crystal	system	method	remark	result
normal-density amorphous SiO₂ generated by bond switching	reaction Si-O + H2O → Si-OH + H-O of one molecule with one Si-O bond, for one 1.62 Å Si–O bond chosen for its low-energy transition state, attacked Si coordinated by 4 O, leaving O by 2 Si, Si–O–Si angle 122°	r2SCAN on r2SCAN+rVV10 geometries	the same calculation in r2SCAN+rVV10 missed its lab check on reaction energies; the glass is a bond-switching model; the attacked bond doesn't fully break	reaction energy (from the free gas and the empty glass, negative if favourable) 0.14 eV
amorphous In₂O₃ (a-In₂O₃)	In atom (bonded to 5 O; to 6 O without the defect; 3.18 Å from the defect) at an O vacancy holding two H (charge 0; as two H on metals; the missing O was bonded to 4 In; nearest metals In at 2.1 Å, In at 2.4 Å, In at 2.7 Å, In at 2.8 Å and In at 3.5 Å)	HSE06 on r2SCAN geometries	such values missed their lab check, which had only other elements; a learned potential made the glass; includes a lasting rearrangement of the glass	quadrupole coupling C_Q of ¹¹⁵In 188 MHz
adsorbed C₂H₄ on Ir(111)	-	detailed balance with unit sticking on RPBE//rev-vdW-DF2	the same calculation in rev-vdW-DF2 missed its lab check on binding energies	log10 of the desorption rate constant in s⁻¹ (200 °C) 11.0; log10 of the desorption rate constant in s⁻¹ (300 °C) 12.0; log10 of the desorption rate constant in s⁻¹ (400 °C) 12.7
amorphous InGaZnO4 (cooled at 270 K/ps)	O atom (bonded to 1 In and 3 Zn; 3.06 Å from the defect) at interstitial H (charge -1; as a hydroxyl; nearest metals Zn at 2.1 Å, Ga at 2.3 Å, Ga at 2.5 Å, In at 2.9 Å and In at 3.2 Å)	HSE06 on r2SCAN geometries	such values missed their lab check; a learned potential made the glass; metals trap two of the electrons, and in HSE06 such forms are almost never as stable as charge +1; includes a lasting rearrangement of the glass	quadrupole coupling C_Q of ¹⁷O 2.23 MHz
ferroelectric orthorhombic HfO₂	Hf-site B (B_Hf), under the most favourable growth conditions for the dopant, Δμ_B = -4.83 eV and Δμ_Hf = -9.15 eV relative to the elemental phases	r2SCAN with HSE06 band edges	not checked against measurements	formation energy with Fermi level at valence band top (charge +3) 0.91 eV; formation energy with Fermi level at valence band top (charge +2) 1.47 eV; formation energy with Fermi level at valence band top (charge +1) 2.15 eV; formation energy with Fermi level at valence band top (charge -1) 4.31 eV; formation energy with Fermi level in mid gap 1.27 eV
the reaction CH2NH2* → CHNH2* + H* on Ru(0001)	-	r2SCAN+rVV10//rev-vdW-DF2	the same calculation in rev-vdW-DF2 missed its lab check	activation barrier from the adsorbed reactant 0.31 eV
gas-phase reaction TiCp(OMe)3 + NH3 → Ti(NH2)(OMe)3 + CpH	-	ωB97M-V//PBE0-D3(BJ)	not checked against measurements; the barrier from the reactants' complex may be much higher	activation enthalpy at 298 K (one step, from separated reactants) 123.5 kJ/mol; Gibbs energy of activation at 298 K and 1 bar (one step, from separated reactants) 165 kJ/mol; Gibbs energy of activation at 500 K and 1 bar (one step, from separated reactants) 195 kJ/mol; Gibbs energy of activation at 700 K and 1 bar (one step, from separated reactants) 225 kJ/mol
gaseous CF3OCH3⁺	doublet, cation of: methyl trifluoromethyl ether	ωB97X-D3(BJ)	-	zero-point energy 1.452 eV
amorphous hydrogenated silicon carbonitride (a-SiCN:H) containing 21 at.% hydrogen (Si₄₆N₃₂C₂₆H₂₈ model)	one Cl2 molecule, site of lowest insertion energy in one supercell, nearest atom of the unperturbed glass 1.57 Å from its center, tightest contact Cl–N 2.03 Å	PBE0-D3(BJ) on r2SCAN+rVV10 geometries	not checked against measurements; the glass is a bond-switching model; for the intact gas, which may also react with the glass; the gas is partly an ion, which semilocal DFT favours	solution energy (from the free gas, negative if bound) 1.44 eV
clean anatase TiO₂(101) with adsorbed OH	adsorbed as the whole molecule, 0.86 per square nanometre	r2SCAN+rVV10	not checked against measurements	adsorption energy (negative if bound) -0.92 eV
amorphous WO3 with 4.1 OH per nm² (a model of tungsten's native oxide)	reaction [C4H9S]* + MoO2Cl2 → Cl* + [C4H9S]MoO2Cl at a full inhibitor layer of butanethiol (bound by BuSH + OH* → C4H9S* + H2O; 4.1 per nm²), 1.46 nm² cell, gas at 10 Pa	transition-state theory on optB88-vdW//r2SCAN+rVV10	not checked against measurements; from a constrained structure, not a true saddle; one patch of a glass that a learned potential made; with estimated vibrations	Arrhenius activation energy of the reaction from the adsorbed state (400 °C) 1.64 eV; log10 of the rate constant of the reaction from the adsorbed state in s⁻¹ (400 °C) 1.0; log10 of the reverse rate constant in s⁻¹ (400 °C) 3.1; log10 of the reaction probability per collision (400 °C) -10.6
loss of one I atom from adsorbed AlI₂ to the Al/Co-terminated CoAl(110) surface, leaving AlI* and I*	-	harmonic transition-state theory on rev-vdW-DF2	this method missed its lab check on barriers; a bond is so stretched that an adsorbate may be little more than its pieces	log10 of the forward rate constant in s⁻¹ (200 °C) 10.9; log10 of the forward rate constant in s⁻¹ (300 °C) 11.2; log10 of the forward rate constant in s⁻¹ (400 °C) 11.4